Simulation summary

Crystal, Space group, System, experimental value, Functional, Remark, Result
MgCdSn4O6, P3m1, -, -, PBEsol, -, calculated electronic band gap 0.0 eV
MgLaLuO4, I4mm, at 6 GPa, -, PBEsol, -, mean atomic volume 12 Å3/atom
YScAl2O6, P-3m1, -, -, HSE06, -, calculated lowest direct bandgap 5.990 eV
Sn3Hf3P5N3, P-6, -, -, r2SCAN, -, calculated electronic band gap 0.3 eV
BeCd4Se2Te3, Cm, "uniaxial ε_[001] = +2%, ε_⊥ = 0", -, PBEsol, -, "total energy per atom referenced to zero strain 2.057 meV atom⁻¹; σ (uniaxial, tension positive) 1.268 GPa"
CuInSe2, Pmn21, -, "CuInSe2 (chalcopyrite, I-42d): band gap 1.05 eV", HSE06, -, calculated electronic band gap 0.0 eV
BVO4, Cmmm, -, -, PBEsol+U, doubtful: the gap is so narrow that the bands may be inverted, reciprocal of the direction-averaged inverse hole effective mass 2.790 m₀
MgHgSeTe, R3m, -, -, PBE, without LO-TO splitting, maximum zone-center phonon frequency (no LO-TO splitting) 231 1/cm
Nb3W3C5, Cm, under uniaxial strain of +1.6% in the [100] direction, -, PBE, -, "density of states within about 0.4 eV of the Fermi energy 0.414 states/eV per atom; total energy per atom referenced to zero strain 2.939 meV atom⁻¹; σ (uniaxial, tension positive) 5.317 GPa"
Au3TaS2Te2, Cmm2, under biaxial strain of -0.8% in the (010) plane, -, SCAN, -, electron effective mass m* 0.24 m₀
RuCoSi4, R-3m, at 20 GPa, -, PBEsol, -, density of states within about 0.2 eV of the Fermi energy 0.323 states/eV per atom
SnGeSe2, P21/m, -, -, LDA, -, reciprocal of the direction-averaged inverse hole effective mass 0.241 m₀